crystal, symmetry, case, theory, remark, result, measured
HfAgBaKS4, P-42c, -, PBEsol0, -, calculated minimum vertical band gap 3.238 eV; median optical excitation energy 7.471 eV, -
TiTa2Mo, P4/mmm, -, RPA@r²SCAN, -, energy per atom referenced to the Fm-3m atomic arrangement -2.994 meV atom⁻¹, -
IrCu, I41/amd, -, HSE06, -, average DOS within approximately ±0.2 eV of the Fermi level 0.555 states/eV per atom; mean Fermi velocity ⟨v_F⟩ 3.895 10⁵ m/s; isotropic shear modulus μ (Hill approximation) 86.96 GPa; polycrystalline Young's modulus (Hill) 233.9 GPa; C11 319.9 GPa; C12 197.5 GPa, -
C4H8N3O4As, P1, at 2 GPa, N12, -, calculated minimum vertical band gap 3.433 eV, -
UAg2F6, P-62m, -, PBEsol, -, formation energy from the elements -2.32 eV/atom, -
TlIrNbLi, F-43m, -, WC, -, hole effective mass m_h* harmonically averaged over directions 0.262 m₀; isotropic shear modulus μ (Hill approximation) 56.54 GPa; polycrystalline Young's modulus (Hill) 152.1 GPa; C11 208.9 GPa; C12 140.6 GPa, -
ordered K0.5Li0.5Sn2Br5, I422, on the lattice of KLiSn4I10, LAK, -, calculated minimum vertical band gap 3.059 eV, -
Nb2CN, P-3m1, -, rSCAN, -, calculated band gap 0.00 eV, -
Na2SeS, P63mc, -, vdW-DF2, doubtful, hole effective mass m_h* harmonically averaged over directions 0.769 m₀, -
Pb3ZnSTe3, R3m, on the lattice of Cd3ZnSTe3, r²SCAN, "doubtful: a control may not isolate what it is meant to, or may not be quite as described", hole effective mass m_h* harmonically averaged over directions 0.794 m₀; median optical excitation energy 2.384 eV, -
In2BAl5N8, Cm, -, PBEsol, -, lowest optical-branch frequency at the BZ center (negative for an imaginary mode) -307.8 cm-1; direction-averaged optical dielectric constant 5.528; zero-frequency electronic refractive index (directional average) 2.351, -
PtSnZrSe3Te3, Cm, -, rVV10, -, atomic volume 27.6 Å³/atom, -
VTaNb3N5, Cm, +1% biaxial strain in the (001) plane, r²SCAN, -, "ΔE vs. the undeformed cell 4.257 meV atom⁻¹; average in-plane normal stress (+ tensile, − compressive) 6.742 GPa", -
RhBaRbF6, F-43m, -, HSE06, -, formation energy from the elements -2.86 eV/atom, -
Ga2BaGeO6, R-3, R-3 order with 33% unlike pairs, WC, doubtful: it includes the strain energy of another functional's geometry, formation energy from the elements -2.07 eV/atom, -
Pt3SSe3Te2, Cm, +1% biaxial strain in the (001) plane, rMS-RPBEl, -, average DOS within approximately ±0.2 eV of the Fermi level 0.296 states/eV per atom, -
MgGeO3, P2_1/m, at 4 GPa, r²SCAN+D3(BJ), -, m_e* 0.38 m₀, -
FePt4Zn, P4/mmm, "-4.5% biaxial strain in the (001) plane, other dimensions held", PBEsol, -, calculated band gap 0.00 eV, -
rock-salt WC, -, -, r²SCAN, doubtful, mean Fermi velocity ⟨v_F⟩ 7.632 10⁵ m/s, -
IrCo3Ti4P4, P-43m, -, PET-OMat-S (machine-learned potential), -, isotropic shear modulus μ (Hill approximation) 90.93 GPa; polycrystalline Young's modulus (Hill) 233.7 GPa; C11 279.5 GPa; C12 132.1 GPa; C44 104.7 GPa; ν_H 0.285, -
Pd2AuSn, P4/mmm, -, HSEsol, doubtful: it relaxed to a cell whose proportions differ from the given one's by over 8%, C13 170.4 GPa; C33 192.9 GPa; C44 78.30 GPa; ν_H 0.411; aggregate compressional wave velocity V_P 3.965 km/s; polycrystalline shear wave velocity 1.544 km/s, -
MoGeO2, P3m1, -, PBEsol+DMFT, -, largest local d moment surviving at long times in the paramagnet 0.147 μB; largest unscreened (instantaneous) d-shell local moment 1.641 μB; mass enhancement m*/m 1.128, -
ZnNiRhTa, I-4m2, on the lattice of TaRhPtZn, PBEsol, -, maximum atom-resolved spin moment 0.000 μB, -
keatite (SiO2), P43212, +2.4% shear strain between [001] and [110], SOGGA11, -, calculated band gap 6.50 eV, "unstrained SiO2 (amorphous, fused silica): band gap 8.9 eV"